TaMn [Pm-3m], double counting: fixed, kelvin: 600 by r2SCAN+DMFT at 600 K with a fixed double counting, paramagnetic => paramagnet's gap by DMFT 0.0 eV, mass enhancement by DMFT 1.11, electronic heat capacity coefficient γ by DMFT, per formula unit 1.2 mJ/(mol K²), paramagnet's largest lasting local moment along one axis by DMFT 0.00 μB
GdNi7O12 [No. 204], double counting: following, kelvin: 600 by r2SCAN+DMFT at 600 K, paramagnetic => paramagnet's gap by DMFT 0.0 eV, paramagnet's largest lasting local moment along one axis by DMFT 1.07 μB, largest instantaneous local moment along one axis by DMFT 1.37 μB
CsFe4As2 [No. 166], double counting: fixed, kelvin: 600 by r2SCAN+DMFT at 600 K with a fixed double counting, paramagnetic => paramagnet's gap by DMFT 0.0 eV, paramagnet's largest lasting local moment along one axis by DMFT 2.06 μB, largest instantaneous local moment along one axis by DMFT 2.46 μB
Ni13Pt2 [No. 2], double counting: fixed, kelvin: 600 by r2SCAN+DMFT at 600 K with a fixed double counting, paramagnetic => paramagnet's gap by DMFT 0.0 eV, paramagnet's largest lasting local moment along one axis by DMFT 0.34 μB
Ba4Nb3O10 [No. 139], double counting: following, kelvin: 600 by r2SCAN+DMFT at 600 K, paramagnetic => paramagnet's gap by DMFT 0.0 eV
inverse trirutile Cr2WO6, double counting: following, kelvin: 600 by r2SCAN+DMFT at 600 K, paramagnetic => paramagnet's gap by DMFT 1.9 eV, paramagnet's largest lasting local moment along one axis by DMFT 2.89 μB, largest instantaneous local moment along one axis by DMFT 3.04 μB
YIrO4 [No. 13], double counting: following, kelvin: 600 by r2SCAN+DMFT at 600 K, paramagnetic => paramagnet's gap by DMFT 0.0 eV
B20 MnSi [No. 198], double counting: fixed, kelvin: 600 by r2SCAN+DMFT at 600 K with a fixed double counting, paramagnetic => paramagnet's gap by DMFT 0.0 eV; vs experiment: MnSi (P213): band gap 0 eV (a metal, no gap)